Simulation summary

When LaYSc2Ge2O10 (C2) is calculated with r²SCAN (remark: doubtful: the cell and its end members may not have kept one structure), the excess enthalpy over a mechanical mixture of C2/c LaScGeO₅ and C2/c YScGeO₅ is 0.272 meV per atom.